Simulation summary

At the PBEsol on r2SCAN+rVV10 geometries level, a vacuum-separated HfO₂ (1̄11) slab containing 6 cation layers and constructed from the monoclinic structure (space group P21/c) (with 2 H2O taken up on each face, doped with 2 Y for Hf and 1 O vacancy per 44 Å² cell, dopants in the outermost cation layer) (remark: not checked against measurements; includes a lasting rearrangement of the host) shows an E_sol vs. Y₂O₃ (bixbyite, consumed) and HfO₂ (monoclinic, released) of -0.117 eV per Y. At the one-shot HSE06 on r2SCAN+rVV10 orbitals and geometries level, a free-standing (001) film of 6 cation layers cut from polar orthorhombic (Pca21) ZrO2 (polar axis c, 1×2 cell, with 2 × (OH⁻ added on the positive face and H⁺ added on the negative face), doped with 2 Y for Zr and 1 O vacancy per 53 Å² cell, dopants in the middle layers) (remark: not checked against measurements; the doped film is only metastable; includes a rearrangement of a face) shows an E_sol vs. Y₂O₃ (bixbyite, consumed) and ZrO₂ (monoclinic, released) of -0.131 eV per Y.